DFT results

In2BPBi2 in I-4m2
functional: PET-OMAD-S (machine-learned potential)
formation energy per atom: 0.32 eV per atom

TaNb3Co4 in I4mm
functional: SevenNet-l3i5 (machine-learned potential)
remark: doubtful: it relaxed to a cell whose proportions differ from the given one's by over 8%
stiffness matrix element C44: 33.15 GPa
ω_max(Γ) of the simulation cell: 241.7 cm-1
ν_VRH: 0.413
aggregate compressional wave velocity V_P: 5.700 km/s
polycrystalline transverse sound velocity: 2.199 km/s
Θ_D (elastic): 307.2 K

Sc3Pt2 in P-3m1
functional: r2SCAN
lattice parameter a: 4.565 Å
cell length c: 5.621 Å
ρ: 8.593 g/cm3
mean NN distance: 2.770 Å
average distance d_avg from Pt to the 8 nearest atoms: 2.806 Å

Pb3NBi in P63/mmc
functional: HSE06
computed energy gap: 0.00 eV

SrO2 in C2/c
functional: rSCAN
remark: doubtful: it includes the strain energy of another functional's geometry
formation energy per atom: -2.08 eV per atom
measured: SrO2 (I4/mmm): formation enthalpy = -153.6 kcal/mol (298 K)

LaSmMn2Ga2 in P4mm, superlattice period 1 + 1
functional: MVS
density of states within about 0.4 eV of the Fermi energy: 1.101 states/eV per atom
spin polarization P close to the Fermi level: 39.04 %
largest on-site spin moment: 5.439 μB

Cu2AlGaO4 in P2/m, superlattice period 1 + 1
functional: SevenNet-l3i5 (machine-learned potential)
formation energy per atom: -1.70 eV per atom

MnSeTe, freestanding sheet, 2L, parallel orientation, Se eclipsing Se
functional: r²SCAN+rVV10
magnetic moment per atom: 1.02 μB per atom

Be4CoAl in F-43m
functional: PBEsol+DMFT
max. long-lived d moment (PM state): 0.013 μB
max. instantaneous d moment: 1.293 μB

MgZnPN3 in Cm, superlattice period 2 + 2
functional: PBEsol
hole eff. mass (directional harmonic avg.): 1.976 mₑ

L10 CoNi, superlattice period 1 + 1
functional: HSEsol
computed energy gap: 0.00 eV

RhAuIn4 in P4/mmm
functional: PET-MAD-S 1.6 (machine-learned potential)
stiffness matrix element C44: 19.89 GPa
ν_VRH: 0.390
aggregate compressional wave velocity V_P: 3.349 km/s
polycrystalline transverse sound velocity: 1.423 km/s
Θ_D (elastic): 170.0 K

TiZnGa in P63/mmc
functional: r2SCAN
bulk modulus B_0: 123 GPa

Ta3W3Au2 in R-3, 2 + 2 superlattice
functional: PET-OMAD-S (machine-learned potential)
formation energy per atom: 0.11 eV per atom

LiBa2CuO4 in P4/mmm
functional: LDA
computed energy gap: 0.25 eV

MgSnO3 in Cmcm
functional: GW (G₀W₀@r²SCAN)
computed energy gap: 4.11 eV
measured: MgSnO3 (phase not stated): optical gap = 3.38 eV (film, direct allowed, spray-deposited from 1:1 Mg:Sn solution, annealed at 500 C, Tauc plot)

LiTaFeSn in F-43m
functional: r2SCAN
electron band mass: 0.49 mₑ

Y2MoO2 in I4/mmm
functional: PBEsol+DMFT
max. long-lived d moment (PM state): 4.047 μB
max. instantaneous d moment: 4.163 μB

LaScPd2In2 in P-3m1
functional: vdW-DF2
density of states within about 0.4 eV of the Fermi energy: 0.768 states/eV per atom

Cu5Au5Sn2 in P2, 1 + 1 superlattice
functional: LAK
density of states within about 0.4 eV of the Fermi energy: 0.274 states/eV per atom

Nb4Se3S3 in Pm, 1 + 1 superlattice
functional: PBEsol
volume: 18.5 Å^3/atom

IrSn2 in Fm-3m
functional: rSCAN
density of states within about 0.4 eV of the Fermi energy: 0.403 states/eV per atom

Ba2Mg2BiSbH2 in P4mm, superlattice period 1 + 1
functional: SOGGA
hole eff. mass (directional harmonic avg.): 0.286 mₑ

Pd2AgSn in Fm-3m
functional: vdW-DF3-opt2
formation energy per atom: -0.38 eV per atom